Tl-doped GaP (F-43m, 7.7×10²⁰ cm⁻³, 3.12% of Ga sites substituted), periodically doped with neutral impurities, r2SCAN cell parameters from before doping, excluding SOC by HSE06 on r2SCAN geometries (remark: not checked against measurements) -> band velocity relative to the undoped band's (corrected for the array's band folding, conduction band, at the level that one electron per dopant would reach) 0.99, spectral weight kept by the unfolded band (conduction band, at the level that one electron per dopant would reach) 96 %, share of the band on Tl (conduction band, at the level that one electron per dopant would reach) 2.8 %, share of the band on the replaced atom before doping (conduction band, at the level that one electron per dopant would reach) 1.9 %
aluminium arsenide, vacancy–oxygen defect pair (V(Al)–O(As)), energetically preferred configuration in each charge state by DFT-HSE06 (remark: the spin is unsure; it may have changed its form; not checked against measurements) -> transition level above the valence band top at -2% biaxial strain in the (001) plane in the most favourable orientation (0/-1) 0.560 eV
the reaction CH3CH(CH3)OH* → CH3C(CH3)OH* + H* on Ir(111) precovered with 1.9 (Cp) per nm², 1.61 nm² cell by RPBE//rev-vdW-DF2 (remark: the layer has a lower arrangement that the search missed; it binds differently on the clean surface; the clean surface's cell may differ in width) -> energy of the transition state less that on the clean surface, both relative to the gas 0.41 eV
bare α-Al2O3(0001), ordered monolayer of the phosphonic acid C7H9O3P (R-PO(OH)2 → RPO3H* + H*, R = benzyl, H* on a surface anion), 5.11 molecules per nm², 2 per cell by r2SCAN+rVV10 on rev-vdW-DF2 geometries (remark: not checked against measurements; protons moved, so the layer isn't quite the equation's product; the molecules pull a cation off the surface, and may etch it) -> reaction energy per molecule (from the uncoated surface and the gas, negative if favourable) -3.73 eV